Computed values

- AlN [P6_3mc], (10-10) cleavage through a layer of substitutional S on N sites, WZ phase, S coverage of the plane 1.62 nm⁻² = 1 per 4 primitive surface cells, cell charge q = 0, interlayer distance at the cut 1.79 Å, both surfaces Al–N terminated: r²SCAN+rVV10 on r²SCAN geometries (remark: not checked against measurements; may depend on the slab's thickness) change in relaxed ideal work of fracture per S atom (energy at the new surface minus that in the bulk, negative if embrittling) -4.29 eV, relative change in relaxed work of separation with respect to the pure crystal -21.2 %, relaxed work of separation W_sep (both surfaces combined) 4.13 J/m²